Calculated properties

Crystal, System, Functional, Remark, Difference in gas-referenced transition-state energy between the covered and clean surfaces (covered − clean) [eV]
the reaction O2* → 2 O* on Rh(111) precovered with 1.9 (Cp) per nm², 1.57 nm² cell, RPBE//rev-vdW-DF2, the clean surface's value is doubtful; the clean surface's cell may differ in width, -0.11
reaction Ir(EtCp)(cod)* → Ir(cyclo[CCH2CH2CHCHCH2CH2CH])(EtCp)* + H* on Ir(111) precovered with 7.4 O per nm², "1.61 nm² cell, cod: 1,5-cyclooctadiene", optB88-vdW//rev-vdW-DF2, the same calculation in rev-vdW-DF2 missed its lab check on clean surfaces' barriers; it binds differently on the clean surface, 0.46
reaction AlH3(N(CH3)3)* → AlH3* + N(CH3)3* on Al/Ni-terminated NiAl(110) precovered with 1.8 (Cp) per nm², 1.64 nm² surface supercell, rev-vdW-DF2, "this method missed its lab check on clean surfaces' barriers; only an estimate, as no saddle converged; the clean surface's cell may differ in width; the clean surface's value is doubtful", 0.13
the reaction H2* → 2 H* on Ru(0001) precovered with 1.3 dmbd per nm², "1.59 nm² cell, dmbd: 2,3-dimethylbutadiene", optB88-vdW//rev-vdW-DF2, the same calculation in rev-vdW-DF2 missed its lab check on clean surfaces' barriers; the clean surface's cell may differ in width, 0.10
*BCl3 → *BCl2 + *Cl on Mo(321) predosed with boron to 23.4 atoms nm⁻², 1.11 nm² surface supercell, r²SCAN+rVV10//rev-vdW-DF2, the same calculation in rev-vdW-DF2 missed its lab check on clean surfaces' barriers; the layer has a lower arrangement that the search missed; the saddle has no imaginary mode on a rigid slab; the surface itself rearranges; counts from the reactant's rearranged layer; the clean surface was searched harder than the layer, 1.65
dissociation of MoO2* into MoO* and O* on the Si-terminated (112) surface of tetragonal MoSi2 precovered with 12.1 O atoms/nm², 1.24 nm² surface supercell, rev-vdW-DF2, "this method missed its lab check on clean surfaces' barriers; the layer has a lower arrangement that the search missed; the surface itself rearranges; the layer rearranges into a higher form than its reference, and a lower one may exist; may include a further rebuilding of the surface; the clean surface was searched harder than the layer", 1.62
the reaction Si2Cl6* → SiCl2SiCl3* + Cl* on Ni/Si-terminated NiSi(111) precovered with 2.6 Si per nm², 1.16 nm² cell, optB88-vdW//rev-vdW-DF2, the same calculation in rev-vdW-DF2 missed its lab check on clean surfaces' barriers; it binds differently on the clean surface, -0.03
the reaction H2O* → OH* + H* on Si-terminated CoSi2(111) precovered with 16.1 Si per nm², 1.12 nm² cell, optB88-vdW//rev-vdW-DF2, the same calculation in rev-vdW-DF2 missed its lab check on clean surfaces' barriers; it binds differently on the clean surface, 0.03
reaction Cu(hfac)2* → Cu(CF3C(O)CC(CF3)O)(hfac)* + H* on Al-terminated θ-CuAl2(001) precovered with 3.8 C2H5 per nm², "1.83 nm² cell, hfac: hexafluoroacetylacetonate", r²SCAN+rVV10//rev-vdW-DF2, "the same calculation in rev-vdW-DF2 missed its lab check on clean surfaces' barriers; the barrier may be too high, as the path starts above the reactants' lowest state; the layer rearranges into a higher form than its reference, and a lower one may exist; it binds differently on the clean surface", 0.99
reaction TiCpCl* → TiCl* + (Cp)* on Si-terminated C54-TiSi2(111) precovered with 8.8 Si per nm², 1.36 nm² surface supercell, optB88-vdW//rev-vdW-DF2, the same calculation in rev-vdW-DF2 missed its lab check on clean surfaces' barriers; the saddle is mainly another motion than the bond's breaking; the clean surface's value is doubtful, -0.12
reaction RuO4* → RuO3* + O* on Al-terminated RuAl(100) precovered with 16.7 O per nm², 1.07 nm² surface supercell, optB88-vdW//rev-vdW-DF2, the same calculation in rev-vdW-DF2 missed its lab check on clean surfaces' barriers; the layer has a lower arrangement that the search missed; the surface itself rearranges; the layer rearranges into a lower form than its reference; a reactant or product has no intact minimum; it binds differently on the clean surface, 3.63